Computed values

Q: What does r2SCAN give for ThRu2GeSi (I4mm)?
A: The real dielectric function ε1(633 nm) is 10 and the ε2 at 633 nm is 16.

Q: What does r²SCAN+rVV10 give for Tl2MnV2Te6 (C2/m)?
A: The magnetisation μ0M is 0.26 T and the spin polarization P at the Fermi energy is 69 %.